Computed values

Crystal & Symmetry & Case & experiment & Theory & Remark & Result \\
\hline
ZnCdSn2O6 & R3, #146 & - & - & AM05 & - & electron effective mass m* 0.16 m_e \\
BiCuSeO & P4/nmm, #129 & neutral vacant copper site, 32-atom cell, μi = μi(pure element) & - & GGA-PBE & - & defect formation enthalpy ΔHf 0.07 eV \\
(10-10) WC surface & P6_3/mmc, #194 & 5.1 Å thick & WC (P-6m2): mean surface energy 2.8 J/m² & GGA-PBE & - & surface formation energy 2.59 J m-2 \\
FeNiF4 & Cmmm, #65 & - & - & GGA-PBE & doubtful: the moment doesn't fit the electron count, so bands are partly filled on this k-mesh & maximum local spin moment 3.457 μB \\
GeBrI & P3m1, #156 & sheet, 3-layer stack & - & DFT-LDA & - & cleavage energy Ecl 0.18 J m-2 \\
(110) LaTaO4 surface & C2/m, #12 & 7.7 Å thick & - & revPBE & doubtful: it includes the strain energy of another functional's geometry & surface formation energy 0.23 J m-2 \\
In3GaSe4 & Pm, #6 & sheet, 2-layer stack & - & PBE0@PBE & doubtful & ionization energy 6.41 eV \\
skippenite (Bi2Se2Te) & R-3m, #166 & sheet, 2-layer stack & - & RPBE+D3 & - & ionization energy 5.55 eV \\
(001) MoRuNi surface & C2/m, #12 & 12.0 Å thick & - & r²SCAN & - & E_vac − EF 4.82 eV \\
BiSbTe3 & C2/m, #12 & sheet, 2-layer stack & - & HSE06@PBE & - & calculated lowest direct band-gap energy E_dir 0.747 eV \\
TaMoS4 & P-6m2, #187 & rhenium-for-tantalum substitution, 1-in-4 replacement & - & PBE+D3(BJ) & - & DOS within ~0.4 eV of EF 0.177 states/eV per atom \\
zinc-blende GaBi & - & neutral interstitial oxygen atom, 32-atom host supercell, Ga-rich regime & - & GGA-PBEsol & - & defect formation enthalpy ΔHf -1.17 eV \\